| Crystal | Symmetry | System | Method | Result |
|---|---|---|---|---|
| La5Ge3 | P63/mcm | (0001) surface | r2SCAN+rVV10 | workfunction 2.28 eV |
| MgZnAl4O8 | Pmma | - | r2SCAN meta-GGA | ΔEf -3.08 eV atom⁻¹ |
| Hf6N2Po | P21212 | - | r2SCAN meta-GGA | total magnetic moment per atom 0.00 μB per atom |
| ScZr2N | P-3m1 | - | r2SCAN meta-GGA | max. atomic moment 0.10 Bohr magnetons; magnetisation μ0M 0.00 T; abs(P(EF)) 0.00 %; magnetic energy difference ΔE = E_other − EFM (lowest-energy other order) -40 meV per magnetic atom |